Computed values

formula; symmetry; system; method; computed gap between the highest occupied and lowest unoccupied levels [eV]
monoclinic Ag2Sn3Se8; C2/m; In at the Sn position (site 2 of 2), 1 in 6; BEEF-vdW; 0.000